Q: What does revTPSS give for AuCo3Sn4 (space group C2/m)?
A: The DOS within ~0.2 eV of EF is 0.591 states/eV per atom.